compound & symmetry & case & theory & static relative permittivity & experiment \\
\hline
ordered Ga$_{0.2}$Al$_{0.8}$P & I$\bar{4}$m2 & (001) biaxial strain, ε = -0.5% & PBE & 10.9 & - \\
3C-SiC & F-43m & - & PBEsol & 10.4 & static permittivity 9.7 (3C, 298 K) \\
thiogallate-type Al$_{2}$CdSe$_{4}$ & - & (001) biaxial strain, ε = +1.6% & PBEsol & 9.4 & - \\
ordered Sc$_{0.75}$Al$_{0.25}$N & P$\bar{4}$3m & - & PBEsol & 12.0 & - \\